Relaxed structures from a DFT study of B on Ga's site at the Sb core of the 30° Shockley partial in GaSb (F-43m)

They can include metastable forms and reference structures, such as a clean host or a free molecule. Learned potentials proposed many of the starting structures, and made any amorphous part.

The defect in the dipole's cell (BGa287Sb288), relaxed in r2SCAN:
576
Lattice="23.1983 -21.2788 1.0439 21.9976 21.2788 -0.9209 0 0 17.3492" pbc="T T T"
Sb 13.518 10.171 -0.382
Ga 31.077 11.072 -0.322
Sb 18.61 6.641 -0.189
Sb 26.131 6.624 -0.164
Ga 21.12 7.516 -0.16
Ga 28.626 7.506 -0.225
Sb 21.09 10.17 -0.175
Sb 28.595 10.159 -0.232
Ga 16.043 11.048 -0.245
Ga 23.598 11.051 -0.174
Sb 16.071 13.714 -0.219
Ga 26.1 14.595 -0.175
Sb 23.709 3.085 -0.072
Ga 18.689 3.993 -0.111
Ga 26.203 3.971 -0.104
Sb 23.6 13.707 -0.139
Ga 18.595 14.594 -0.146
Sb 18.661 17.253 -0.059
Sb 26.132 17.251 -0.099
Ga 21.184 18.154 -0.034
Sb 21.332 -0.45 0.079
Ga 23.824 0.432 0.058
Ga 14.004 -3.061 0.254
Ga 29.064 -3.1 0.268
Sb 31.693 -7.512 0.439
Sb 34.227 -3.881 0.436
Ga 11.611 -6.814 0.482
Ga 34.211 -6.568 0.539
Sb 11.627 -4.197 0.47
Sb 9.082 -7.573 0.629
Ga 6.621 -3.12 0.754
Ga 36.774 -3.038 0.929
Sb 6.728 -0.444 0.867
Ga 4.271 0.474 1.008
Sb 44.602 -0.458 1.173
Ga 42.126 0.448 1.242
Sb 4.579 3.118 1.3
Sb 36.935 -0.391 1.404
Ga 7.131 3.986 1.377
Sb 7.186 6.646 1.48
Ga 37.317 4.057 1.619
Sb 37.354 6.696 1.654
Ga 9.732 7.468 1.689
Sb 34.832 3.219 1.823
Ga 32.361 7.567 1.793
Sb 32.341 10.208 1.818
Ga 12.258 11.089 1.759
Sb 10.403 -0.643 1.895
Sb 12.371 3.061 1.872
Sb 14.819 6.641 1.876
Sb 29.888 6.636 1.933
Sb 17.316 10.18 1.939
Ga 27.344 11.042 1.945
Ga 14.878 3.985 1.969
Ga 29.948 3.979 2.004
Sb 22.375 6.625 2.019
Ga 17.336 7.522 1.965
Ga 24.877 7.506 2.006
Sb 24.845 10.16 1.991
Ga 19.832 11.057 1.991
Sb 19.846 13.714 2.026
Sb 27.338 13.695 1.975
Ga 22.357 14.6 2.041
Sb 32.518 -0.439 2.133
Sb 19.944 3.094 2.08
Sb 27.464 3.087 2.068
Ga 22.447 3.971 2.085
Sb 22.411 17.257 2.127
Ga 24.919 18.155 2.099
Sb 25.125 -0.455 2.217
Ga 20.056 0.443 2.231
Ga 27.619 0.432 2.172
Ga 12.758 0.454 2.21
Ga 22.769 -17.265 2.346
Sb 17.554 -0.445 2.265
Sb 20.265 -18.164 2.379
Sb 22.833 -14.609 2.429
Ga 25.344 -13.725 2.442
Ga 22.827 -6.638 2.443
Sb 15.242 -3.954 2.446
Sb 22.765 -3.984 2.375
Ga 17.738 -3.094 2.391
Ga 25.269 -3.107 2.379
Ga 17.847 -13.702 2.493
Sb 17.85 -11.051 2.52
Sb 25.367 -11.067 2.475
Ga 20.349 -10.172 2.473
Ga 27.884 -10.189 2.523
Sb 20.324 -7.519 2.457
Sb 27.876 -7.53 2.497
Ga 15.298 -6.62 2.516
Sb 30.352 -3.985 2.481
Ga 32.862 -3.057 2.532
Ga 30.393 -6.646 2.58
Ga 10.341 -3.225 2.566
Sb 32.95 -11.122 2.686
Ga 12.847 -10.209 2.651
Sb 12.829 -7.564 2.679
Sb 35.478 -7.508 2.743
Ga 34.809 0.705 2.659
Ga 7.832 -6.702 2.814
Sb 7.853 -4.057 2.869
Ga 38.011 -6.657 2.983
Ga 8.152 0.457 2.953
Sb 38.066 -3.995 3.069
Ga 40.616 -3.127 3.163
Sb 3.088 -0.456 3.188
Ga 0.606 0.454 3.267
Sb 40.892 -0.471 3.394
Ga 38.425 0.394 3.5
Sb 8.446 3.068 3.531
Sb 38.541 3.087 3.73
Ga 36.11 7.565 3.84
Sb 11.002 6.574 3.911
Ga 11.005 3.888 3.96
Ga 33.626 4.172 3.982
Sb 33.589 6.78 3.974
Ga 13.521 7.502 4.019
Sb 13.521 10.18 3.96
Ga 31.094 11.059 4.013
Ga 28.635 7.518 4.108
Sb 28.599 10.169 4.103
Ga 16.043 11.063 4.096
Sb 16.063 13.729 4.125
Sb 16.155 3.096 4.18
Sb 31.209 3.09 4.157
Ga 18.669 3.979 4.228
Ga 26.204 3.968 4.232
Sb 18.602 6.634 4.151
Sb 26.141 6.624 4.171
Ga 21.114 7.511 4.18
Sb 21.09 10.168 4.161
Ga 23.597 11.051 4.164
Sb 23.608 13.709 4.197
Ga 18.588 14.599 4.199
Ga 26.112 14.597 4.163
Sb 26.164 17.257 4.237
Ga 31.274 0.408 4.313
Sb 23.712 3.087 4.263
Sb 18.644 17.257 4.292
Ga 21.164 18.154 4.309
Sb 28.802 -0.459 4.396
Sb 21.363 -0.446 4.392
Ga 23.858 0.435 4.372
Ga 16.288 0.451 4.433
Sb 24.007 -18.161 4.505
Ga 26.529 -17.264 4.521
Ga 21.497 -3.097 4.529
Sb 13.788 -0.461 4.529
Ga 19.023 -17.267 4.568
Sb 19.082 -14.607 4.643
Sb 26.6 -14.607 4.612
Ga 21.583 -13.721 4.606
Sb 21.596 -11.063 4.64
Ga 24.103 -10.182 4.64
Sb 24.084 -7.525 4.622
Ga 19.066 -6.635 4.624
Sb 19.003 -3.983 4.559
Sb 26.539 -3.996 4.572
Ga 14.006 -3.108 4.638
Ga 29.048 -3.105 4.613
Ga 29.125 -13.728 4.683
Sb 29.159 -11.064 4.706
Ga 16.597 -10.159 4.692
Sb 16.567 -7.505 4.677
Ga 26.597 -6.652 4.651
Sb 14.116 -11.078 4.786
Ga 31.689 -10.194 4.828
Sb 31.701 -7.514 4.772
Ga 11.541 -6.63 4.83
Sb 11.515 -3.955 4.829
Sb 34.247 -3.884 4.77
Ga 34.221 -6.571 4.873
Sb 9.072 -7.57 4.966
Ga 6.676 -3.138 5.087
Ga 36.818 -3.082 5.244
Sb 6.945 -0.474 5.179
Ga 34.899 0.7 5.173
Ga 4.438 0.451 5.318
Sb 44.526 -0.456 5.536
Ga 42.044 0.45 5.624
Sb 4.602 3.108 5.629
Sb 37.184 -0.463 5.686
Ga 7.143 3.978 5.694
Sb 7.196 6.642 5.808
Ga 37.345 4.063 5.913
Sb 37.363 6.702 5.985
Ga 9.727 7.497 6.039
Sb 34.875 3.2 6.071
Ga 12.259 11.097 6.1
Sb 12.328 3.028 6.221
Sb 14.802 6.62 6.22
Ga 32.353 7.576 6.177
Sb 32.338 10.213 6.178
Ga 14.852 3.955 6.315
Ga 29.937 3.982 6.303
Sb 29.88 6.638 6.273
Ga 17.323 7.509 6.303
Ga 24.879 7.502 6.339
Sb 17.311 10.17 6.274
Sb 24.842 10.155 6.328
Ga 19.829 11.047 6.327
Ga 27.34 11.032 6.285
Sb 27.327 13.683 6.321
Sb 32.747 -0.381 6.412
Sb 19.946 3.093 6.414
Sb 27.454 3.085 6.409
Ga 22.447 3.972 6.421
Sb 22.377 6.625 6.355
Sb 19.847 13.706 6.359
Ga 22.358 14.596 6.374
Ga 24.921 18.158 6.423
Ga 20.109 0.443 6.548
Sb 22.414 17.254 6.453
Sb 25.076 -0.458 6.581
Sb 17.627 -0.45 6.573
Ga 27.561 0.43 6.552
Sb 20.251 -18.163 6.721
Ga 22.761 -17.265 6.687
Sb 22.754 -3.984 6.716
Ga 17.747 -3.101 6.722
Ga 25.258 -3.108 6.718
Sb 22.829 -14.608 6.767
Ga 17.851 -13.69 6.823
Ga 25.341 -13.719 6.78
Sb 25.37 -11.06 6.811
Ga 20.346 -10.167 6.812
Sb 20.316 -7.514 6.8
Sb 27.887 -7.521 6.834
Ga 22.819 -6.638 6.784
Sb 15.264 -3.995 6.802
Sb 30.378 -3.966 6.812
Ga 12.579 0.425 6.789
Sb 17.845 -11.036 6.857
Ga 27.89 -10.182 6.864
Sb 12.832 -7.573 6.942
Ga 15.312 -6.649 6.859
Ga 30.411 -6.635 6.915
Ga 32.892 -3.019 6.854
Sb 32.947 -11.104 7.032
Ga 12.845 -10.215 6.951
Sb 35.474 -7.503 7.087
Ga 10.307 -3.252 7.121
Ga 7.819 -6.723 7.16
Sb 7.82 -4.084 7.246
Ga 38.005 -6.65 7.336
Sb 38.048 -3.985 7.438
Ga 40.593 -3.114 7.515
Sb 3.115 -0.451 7.46
Ga 7.945 0.477 7.482
Ga 0.638 0.457 7.551
Sb 10.295 -0.665 7.758
Sb 40.776 -0.45 7.788
Ga 38.286 0.483 7.937
Sb 8.398 3.087 7.889
Sb 38.513 3.144 8.08
Ga 36.109 7.568 8.174
Ga 10.977 3.889 8.306
Ga 33.642 4.009 8.294
Sb 10.989 6.573 8.254
Sb 33.625 6.667 8.299
Sb 13.518 10.176 8.297
Ga 13.512 7.498 8.359
Sb 28.591 10.153 8.443
Ga 16.044 11.052 8.433
Ga 31.073 11.065 8.355
Sb 16.167 3.086 8.518
Sb 31.176 3.118 8.482
Sb 18.605 6.637 8.487
Sb 26.128 6.621 8.511
Ga 21.116 7.511 8.517
Ga 28.624 7.501 8.45
Sb 21.087 10.166 8.5
Ga 23.593 11.045 8.502
Sb 16.072 13.717 8.458
Sb 23.593 13.702 8.537
Ga 18.595 14.596 8.53
Ga 26.092 14.586 8.503
Ga 31.402 0.474 8.554
Sb 23.705 3.082 8.603
Ga 18.669 3.984 8.561
Ga 26.2 3.968 8.572
Sb 26.119 17.242 8.579
Sb 18.661 17.254 8.617
Ga 21.184 18.155 8.642
Sb 28.907 -0.451 8.688
Ga 23.81 0.43 8.736
Sb 24.015 -18.161 8.835
Ga 26.537 -17.266 8.85
Sb 21.314 -0.448 8.765
Ga 16.448 0.448 8.757
Ga 19.02 -17.263 8.91
Sb 26.604 -14.609 8.943
Ga 21.58 -13.72 8.944
Sb 18.989 -3.979 8.909
Sb 26.55 -3.987 8.904
Ga 21.485 -3.099 8.874
Ga 29.063 -3.101 8.94
Sb 14.002 -0.471 8.896
Sb 19.077 -14.603 8.979
Ga 29.131 -13.741 9.017
Sb 21.6 -11.062 8.974
Sb 29.16 -11.074 9.044
Ga 16.585 -10.164 9.04
Ga 24.107 -10.18 8.976
Sb 16.551 -7.506 9.039
Sb 24.092 -7.523 8.955
Ga 19.051 -6.633 8.969
Ga 26.605 -6.644 8.984
Ga 14.031 -3.132 8.988
Sb 14.093 -11.061 9.121
Sb 31.695 -7.516 9.119
Sb 34.228 -3.883 9.112
Ga 31.688 -10.198 9.18
Ga 11.606 -6.827 9.163
Ga 34.212 -6.57 9.217
Sb 11.626 -4.214 9.164
Sb 9.076 -7.583 9.305
Ga 6.607 -3.134 9.432
Ga 36.776 -3.039 9.604
Sb 6.646 -0.457 9.585
Ga 4.213 0.479 9.707
Sb 44.604 -0.457 9.847
Ga 42.127 0.448 9.915
Sb 4.572 3.118 9.98
Sb 36.938 -0.392 10.077
Ga 7.13 3.981 10.056
Sb 7.184 6.64 10.163
Ga 37.318 4.057 10.292
Sb 37.354 6.696 10.326
Ga 9.729 7.458 10.403
Ga 12.257 11.084 10.442
Sb 12.358 3.028 10.546
Sb 34.833 3.22 10.496
Ga 32.361 7.565 10.468
Sb 32.341 10.204 10.494
Ga 14.861 3.968 10.646
Sb 14.808 6.627 10.555
Sb 29.888 6.633 10.609
Ga 17.326 7.513 10.64
Sb 17.311 10.172 10.616
Ga 27.34 11.034 10.62
Sb 10.356 -0.681 10.685
Sb 27.464 3.085 10.742
Ga 29.948 3.978 10.678
Sb 22.371 6.621 10.695
Ga 24.874 7.501 10.681
Sb 24.841 10.155 10.667
Ga 19.827 11.051 10.667
Sb 19.841 13.71 10.703
Sb 27.33 13.685 10.651
Ga 22.352 14.596 10.718
Sb 32.519 -0.439 10.806
Ga 27.621 0.431 10.843
Sb 19.937 3.09 10.753
Ga 22.441 3.968 10.759
Sb 22.404 17.253 10.804
Ga 24.912 18.151 10.778
Sb 25.128 -0.456 10.888
Ga 20.06 0.442 10.941
Ga 22.768 -17.265 11.019
Sb 22.765 -3.986 11.047
Sb 17.557 -0.442 11.01
Sb 20.264 -18.164 11.052
Sb 22.833 -14.609 11.101
Ga 25.344 -13.726 11.116
Sb 25.367 -11.067 11.148
Ga 20.349 -10.173 11.145
Sb 20.324 -7.52 11.129
Ga 22.826 -6.64 11.116
Ga 17.74 -3.092 11.08
Ga 25.269 -3.108 11.052
Ga 12.71 0.431 11.051
Ga 17.847 -13.702 11.164
Sb 17.849 -11.051 11.19
Ga 27.884 -10.189 11.198
Sb 27.876 -7.53 11.171
Ga 15.299 -6.623 11.225
Sb 15.247 -3.957 11.191
Sb 30.352 -3.984 11.155
Ga 32.862 -3.056 11.206
Ga 12.85 -10.223 11.325
Ga 30.393 -6.645 11.256
Ga 10.331 -3.273 11.269
Ga 34.811 0.705 11.331
Sb 32.949 -11.128 11.382
Sb 12.834 -7.582 11.353
Sb 35.478 -7.512 11.422
Ga 7.823 -6.717 11.491
Sb 7.837 -4.076 11.548
Ga 8.095 0.442 11.649
Ga 38.01 -6.659 11.66
Sb 38.066 -3.996 11.745
Ga 40.615 -3.128 11.839
Sb 3.059 -0.46 11.886
Ga 0.584 0.455 11.955
Sb 40.893 -0.472 12.069
Ga 38.426 0.394 12.174
Sb 8.442 3.046 12.211
Sb 38.54 3.087 12.404
Ga 36.112 7.56 12.515
Sb 11.006 6.493 12.615
Sb 33.59 6.778 12.649
Sb 13.514 10.157 12.639
Ga 11.031 3.766 12.697
Ga 33.626 4.17 12.657
Ga 13.506 7.472 12.703
Ga 31.092 11.053 12.689
Sb 31.209 3.09 12.831
Sb 18.594 6.623 12.825
Sb 26.142 6.623 12.845
Ga 28.635 7.516 12.783
Sb 21.086 10.162 12.837
Sb 28.598 10.166 12.778
Ga 16.035 11.049 12.773
Ga 23.594 11.047 12.84
Sb 16.058 13.718 12.801
Ga 26.11 14.593 12.839
Sb 16.144 3.085 12.859
Sb 23.714 3.086 12.936
Ga 18.662 3.968 12.903
Ga 26.206 3.968 12.906
Ga 21.108 7.505 12.856
Sb 23.605 13.705 12.873
Ga 18.583 14.593 12.875
Sb 26.16 17.253 12.914
Ga 23.878 0.435 13.049
Ga 31.276 0.407 12.986
Sb 18.639 17.252 12.969
Ga 21.159 18.151 12.987
Sb 21.391 -0.45 13.075
Sb 28.805 -0.458 13.068
Sb 24.001 -18.161 13.182
Ga 19.022 -17.268 13.241
Ga 26.523 -17.262 13.199
Sb 19.013 -3.989 13.238
Sb 26.541 -3.997 13.245
Ga 21.505 -3.102 13.207
Ga 16.212 0.445 13.166
Sb 19.082 -14.61 13.314
Sb 26.595 -14.606 13.289
Ga 21.582 -13.722 13.279
Sb 21.596 -11.065 13.312
Ga 24.103 -10.183 13.313
Sb 24.085 -7.527 13.295
Ga 26.597 -6.652 13.324
Ga 19.073 -6.641 13.301
Ga 29.049 -3.104 13.286
Ga 29.12 -13.728 13.361
Sb 29.157 -11.064 13.382
Ga 16.602 -10.174 13.371
Sb 16.578 -7.523 13.363
Sb 34.247 -3.884 13.445
Ga 13.98 -3.069 13.371
Sb 14.119 -11.086 13.462
Ga 31.685 -10.19 13.511
Sb 31.699 -7.511 13.45
Ga 11.547 -6.671 13.505
Ga 34.219 -6.571 13.548
Sb 11.525 -4.008 13.503
Sb 13.649 -0.405 13.474
Sb 9.07 -7.578 13.643
Ga 6.671 -3.143 13.766
Ga 34.899 0.699 13.846
Ga 36.817 -3.082 13.919
Sb 6.929 -0.479 13.871
Ga 4.427 0.452 14.005
Sb 44.514 -0.458 14.222
Ga 42.035 0.45 14.304
Sb 4.599 3.11 14.306
Sb 37.185 -0.462 14.36
Ga 7.143 3.976 14.364
Sb 7.194 6.64 14.483
Ga 37.345 4.061 14.589
Sb 34.875 3.199 14.746
Sb 37.364 6.699 14.662
Ga 9.732 7.48 14.71
Ga 12.257 11.092 14.773
Sb 14.775 6.56 14.897
Sb 29.881 6.638 14.948
Ga 32.354 7.574 14.853
Sb 17.298 10.144 14.948
Sb 32.339 10.211 14.853
Sb 12.368 2.719 14.987
Ga 14.822 3.876 15.006
Ga 29.939 3.982 14.978
Sb 22.381 6.628 15.028
Ga 17.299 7.475 14.977
Ga 24.883 7.508 15.013
Sb 24.849 10.163 15.003
Ga 19.818 11.034 15.002
Ga 27.349 11.045 14.959
Sb 19.842 13.695 15.034
Sb 27.344 13.7 14.995
Ga 22.353 14.59 15.049
Sb 32.747 -0.381 15.087
Sb 19.953 3.095 15.087
Sb 27.456 3.086 15.083
Ga 22.452 3.974 15.094
Sb 22.412 17.249 15.129
Ga 24.919 18.155 15.099
Sb 17.649 -0.452 15.236
Ga 20.128 0.447 15.216
Ga 27.571 0.432 15.228
Sb 25.091 -0.458 15.256
Sb 20.248 -18.163 15.396
Ga 22.757 -17.264 15.363
Sb 22.826 -14.607 15.442
Sb 22.763 -3.988 15.391
Ga 17.753 -3.104 15.396
Ga 25.265 -3.109 15.394
Ga 17.854 -13.699 15.498
Ga 25.337 -13.717 15.456
Sb 25.368 -11.059 15.486
Sb 17.851 -11.049 15.533
Ga 20.35 -10.173 15.487
Ga 27.886 -10.18 15.538
Sb 20.323 -7.52 15.475
Sb 27.886 -7.519 15.508
Ga 15.318 -6.662 15.536
Ga 22.825 -6.642 15.459
Sb 15.273 -4.008 15.481
Sb 30.376 -3.962 15.486
Ga 32.891 -3.017 15.528
B 12.577 0.387 15.477
Ga 12.85 -10.225 15.63
Sb 12.839 -7.586 15.622
Ga 30.407 -6.629 15.588
Sb 32.948 -11.115 15.705
Sb 35.472 -7.506 15.761
Ga 7.839 -6.692 15.835
Ga 10.352 -3.208 15.76
Sb 7.854 -4.043 15.92
Ga 38.002 -6.652 16.01
Sb 38.046 -3.987 16.113
Sb 3.112 -0.453 16.141
Ga 8.063 0.491 16.108
Ga 40.59 -3.115 16.191
Sb 10.515 -0.575 16.239
Ga 0.636 0.458 16.231
Sb 40.77 -0.451 16.467
Ga 38.282 0.483 16.614
Sb 8.414 3.103 16.56
Sb 38.512 3.143 16.757
Sb 11.006 6.534 16.905
Ga 36.109 7.567 16.851
Ga 11.011 3.835 16.962
Ga 33.642 4.007 16.969
Sb 33.626 6.665 16.975
Ga 13.513 7.492 17.027
Ga 31.403 0.475 17.23
Sb 16.191 3.099 17.195
Sb 31.176 3.119 17.157
Sb 13.911 -0.368 17.299
Sb 28.91 -0.449 17.367
Ga 16.413 0.462 17.368
Sb 24.014 -18.16 17.51
Ga 26.536 -17.264 17.525
Ga 21.492 -3.101 17.545
Ga 19.019 -17.264 17.588
Sb 26.601 -14.608 17.617
Ga 21.58 -13.721 17.621
Sb 24.094 -7.523 17.633
Ga 19.058 -6.638 17.641
Sb 18.998 -3.984 17.579
Sb 26.552 -3.987 17.581
Sb 19.077 -14.605 17.657
Ga 29.128 -13.739 17.688
Sb 21.6 -11.063 17.651
Sb 29.158 -11.072 17.716
Ga 16.59 -10.179 17.712
Ga 24.107 -10.18 17.653
Sb 16.562 -7.525 17.706
Ga 26.605 -6.644 17.66
Sb 14.095 -11.062 17.802
Ga 31.685 -10.192 17.843
